Simulation summary

Calculations on PtGeSb [P21/c] with r2SCAN yield a minimum interatomic distance of 2.495 angstrom. With BLYP, we obtain for a Pt-on-Ni substitution in SrVNiAs2 [I-4m2, #119] (1 of 5 replaced) (remark: doubtful: it includes the strain energy of another functional's geometry) a ΔE_sub of -0.19 eV.